Computed values

one Ne atom on suspended 1H-MoS2 monolayer with a closest-spaced top–bottom pair of S vacancies by r2SCAN+rVV10 (remark: r2SCAN+rVV10 missed its lab check on the few such cases measured; bonds of the sheet break open; assumes that the spin changes freely) => barrier to pass through the sheet from its physisorption well 6.12 eV